Within r²SCAN, GaGeNi5 (P4/mmm, #123) is found to have a crystallographic density D_x of 8.616 g/cc, a mean nearest-neighbor separation of 2.403 Å, a unit-cell edge length a of 3.611 Å, a unit cell dimension c of 6.442 Å and an average distance from the Ga site to its 8 nearest neighbors of 2.381 Å.
In the lab, O2Sn (P42/mnm) shows a density of 6.99 g/cm³. O2Sn (Ama2, #40) was studied in r²SCAN, where its crystallographic density D_x equals 3.673 g/cc, its mean nearest-neighbor separation equals 1.945 Å, its unit-cell edge length a equals 9.699 Å, its unit cell dimension b equals 9.749 Å, its unit cell dimension c equals 5.765 Å and its average distance from the Sn site to its 4 nearest neighbors equals 1.946 Å.
AsB3O6 (C2, #5) was studied in r²SCAN, where its crystallographic density D_x equals 3.151 g/cc, its mean nearest-neighbor separation equals 1.409 Å, its unit cell dimension c equals 6.280 Å, its conventional unit-cell parameter β equals 105.7 deg and its average distance from the As site to its 6 nearest neighbors equals 2.245 Å.
Within GGA-PBEsol, Au4SbSn (P4mm, #99) is found to have a crystallographic density D_x of 14.15 g/cc, a mean nearest-neighbor separation of 2.810 Å, a unit-cell edge length a of 4.096 Å, a unit cell dimension c of 7.193 Å and an average distance from the Au site to its first coordination shell of 2.940 Å.